Computed values

With DFT (LDA), we obtain for CuAgAl2S3Te in P1 a ΔE_mix vs. C2 Cu2Al2S3Te and C2 Ag2Al2S3Te of 7.346 meV per atom.